First-principles data

Compound; Symmetry; Theory; Result
RePd6Au2; C2/m; r2SCAN-L; density of states within about 0.2 eV of the Fermi energy 1.121 states/eV per atom
Hg3Mg2S4Se; Imm2; PET-OMAD-S (machine-learned potential); frequency of the lowest Γ-point optical mode (negative values denote imaginary frequencies) 22.63 cm^-1